At the r²SCAN with spin–orbit coupling level, Heusler Cu2HfAl in Fm-3m, cubic (r2SCAN-optimized geometry) shows a ballistic conductance per unit area across the (001) plane of 0.589 ×10¹⁵ S/m², a ballistic conductance per unit area across the (110) plane of 0.629 ×10¹⁵ S/m² and a ballistic conductance per unit area across the (111) plane of 0.673 ×10¹⁵ S/m².

At the transition-state theory on HSE06-D3(BJ)//r²SCAN+rVV10 level, the reaction [C4H9S]* + Hf(NMe2)4 → NMe2* + [C4H9S]Hf(NMe2)3 (Hf(NMe2)4 = tetrakis(dimethylamido)hafnium) at a full inhibitor layer of butanethiol (bound by BuSH + OH* → C4H9S* + H2O; 3.3 per nm²) on amorphous HfO2 with 6.7 OH per 100 Å² of surface (1.19 nm² supercell, gas pressure 10 Pa) (remark: not checked against measurements; from a constrained structure, not a true saddle; one patch of a glass that a learned potential made; with estimated vibrations) shows a log10 of the net turnover frequency in s⁻¹ at 150 °C, neglecting competing reactions of -11.5, a log10 of the net turnover frequency in s⁻¹ at 250 °C, neglecting competing reactions of -10.8 and a log10 of the net turnover frequency in s⁻¹ at 350 °C, neglecting competing reactions of -10.3.

At the scalar-relativistic LDA level, an isolated pair of neutral Mg and Si atoms (lowest electronic state found, relative to the separate atoms) (remark: not checked against measurements) shows an E_int at R = 2.4 Å of -1.465 eV.

At the r²SCAN+rVV10 level, wurtzite ZnO with 4.17% of the anions replaced by Se (Zn48O46Se2 supercell, cell shape and volume relaxed to zero stress) (remark: not checked against measurements) shows an a-axis length of 3.254 Å and a lattice constant c of 5.245 Å.